Computed values

formula	system	functional	remark	result
the aqueous cleavage of the Si-O bond of SiF3-OSiH3 (a cluster model of SiO2) by water (helped by NH4⁺)	3 further explicit waters, etchant at 1 mol/L, associative path	r2SCAN-D4/SMD//B3LYP-D4	this method missed its lab check	Gibbs energy of the reactant complex relative to the separated reactants (25 °C) 25.2 kJ/mol; Gibbs energy of the first transition state relative to the separated reactants (Si-O forms, 25 °C) 33.9 kJ/mol; Gibbs energy of the first intermediate relative to the separated reactants (adduct, 25 °C) 6.6 kJ/mol; Gibbs energy of the second transition state relative to the separated reactants (H transfer, 25 °C) 9.2 kJ/mol; Gibbs energy of the second intermediate relative to the separated reactants (adduct, 25 °C) 10.1 kJ/mol; Gibbs energy of the third transition state relative to the separated reactants (H transfer, 25 °C) 32.4 kJ/mol
aqueous cleavage of the Hf-O bond of HfF3-OSi(OH)3 (a cluster model of a silicate of Hf) by acid hydrolysis with H3O⁺	hydrolysis reaction, 3 additional explicit waters, etchant concentration 1 mol/L	ωB97M-V/SMD//B3LYP-D4	this method missed its lab check; includes the metal's uptake of water; the metal may hold too few waters; forms with a further bridge, which can be much lower, were left out	Gibbs energy of the reactant complex relative to the separated reactants (25 °C) -58.2 kJ/mol; Gibbs energy of the transition state relative to the separated reactants (Hf-O breaks, 25 °C) -30.0 kJ/mol; Gibbs energy of the product complex relative to the separated reactants (25 °C) -61.9 kJ/mol
cleavage of the Al–O bond by H2SO4 in water for the Al(OH)2(H2O)-OAl(OH)2(H2O) cluster model of Al2O3	reactants plus 3 explicit H2O, preformed etchant complex conc. 1 M, incoming group attaches to the metal first	ωB97M-V/SMD//B3LYP-D4	this method missed its lab check; includes the metal's uptake of water; the metal may hold too few waters; forms with a further bridge, which can be much lower, were left out	Gibbs energy of the reactant complex relative to the separated reactants (25 °C) -31.2 kJ/mol; Gibbs energy of the intermediate relative to the separated reactants (with the bond whole and a new group other than water on the metal, 25 °C) -103.0 kJ/mol; Gibbs energy of the second transition state relative to the separated reactants (Al-O breaks and 2 H transfers, 25 °C) -33.9 kJ/mol; Gibbs energy of the product complex relative to the separated reactants (25 °C) -52.3 kJ/mol
aqueous cleavage of the Ge-N bond of Ge(OH)3-NHGeH3 (a cluster model of germanium oxynitride) by H3PO4	associative pathway, 3 additional explicit waters, etchant concentration 1 mol/L	LC-ωPBE-D3(BJ)/SMD//B3LYP-D4	this method missed its lab check	Gibbs energy of the reactant complex relative to the separated reactants (25 °C) -4.0 kJ/mol; Gibbs energy of the first transition state relative to the separated reactants (Ge-O forms, 25 °C) 8.1 kJ/mol; Gibbs energy of the intermediate relative to the separated reactants (adduct, 25 °C) -24.9 kJ/mol; Gibbs energy of the second transition state relative to the separated reactants (Ge-N breaks, 25 °C) 18.7 kJ/mol; Gibbs energy of the product complex relative to the separated reactants (25 °C) -37.0 kJ/mol
breaking of the Ge-Si bond in a cluster model of SiGe, Ge(OH)3-SiH3, on reaction with F⁻ in the aqueous phase	associative pathway, 3 additional explicit waters, etchant concentration 1 mol/L	PBE0-D3(BJ)/SMD//B3LYP-D4	this method missed its lab check	Gibbs energy of the reactant complex relative to the separated reactants (25 °C) 19.0 kJ/mol; Gibbs energy of the first transition state relative to the separated reactants (Ge-F forms, 25 °C) 40.8 kJ/mol; Gibbs energy of the first intermediate relative to the separated reactants (adduct, 25 °C) 34.7 kJ/mol; Gibbs energy of the second transition state relative to the separated reactants (Ge-Si breaks, 25 °C) 138.1 kJ/mol; Gibbs energy of the second intermediate relative to the separated reactants (with the bond broken and a new group on the center, 25 °C) 126.1 kJ/mol; Gibbs energy of the third transition state relative to the separated reactants (H transfer, 25 °C) 128.8 kJ/mol
rupture of the silicon–silicon bond in a Si(OH)3-SiH3 cluster representing silicon by HF together with H3O⁺ in aqueous medium	associative reaction path, 1 M etchant as a preformed complex, 3 added explicit waters	LC-ωPBE-D3(BJ)/SMD//B3LYP-D4	this method missed its lab check	Gibbs energy of the reactant complex relative to the separated reactants (25 °C) 27.3 kJ/mol; Gibbs energy of the first transition state relative to the separated reactants (Si-F forms and H transfer, 25 °C) 64.1 kJ/mol; Gibbs energy of the intermediate relative to the separated reactants (adduct, 25 °C) 59.9 kJ/mol; Gibbs energy of the second transition state relative to the separated reactants (Si-Si breaks and 2 H transfers, 25 °C) 118.8 kJ/mol; Gibbs energy of the product complex relative to the separated reactants (25 °C) -95.4 kJ/mol
the aqueous cleavage of the Si-C bond of Si(CH3)3-CH3 (a cluster model of a low-k organosilicate) by HF	3 further explicit waters, etchant at 1 mol/L, direct path with no adduct	ωB97M-V/C-PCM//B3LYP-D4	this method missed its lab check	Gibbs energy of the reactant complex relative to the separated reactants (25 °C) 36.0 kJ/mol; Gibbs energy of the first transition state relative to the separated reactants (H transfer, 25 °C) 176.7 kJ/mol; Gibbs energy of the intermediate relative to the separated reactants (with the bond whole, 25 °C) 168.9 kJ/mol; Gibbs energy of the second transition state relative to the separated reactants (Si-F forms and Si-C breaks, 25 °C) 173.1 kJ/mol; Gibbs energy of the product complex relative to the separated reactants (25 °C) -82.5 kJ/mol
aqueous cleavage of the Si-O bond of SiF-O at a corner of the cage Si4O6, whose other corners bear H (a cluster model of SiO2) by HF with H3O⁺	associative reaction path, 1 M etchant as a preformed complex, 3 added explicit waters	r2SCAN-D4/SMD//B3LYP-D4	this method missed its lab check	Gibbs energy of the reactant complex relative to the separated reactants (25 °C) 37.0 kJ/mol; Gibbs energy of the first transition state relative to the separated reactants (Si-F forms and H transfer, 25 °C) 43.2 kJ/mol; Gibbs energy of the intermediate relative to the separated reactants (adduct, 25 °C) 23.9 kJ/mol; Gibbs energy of the product complex relative to the separated reactants (25 °C) -55.5 kJ/mol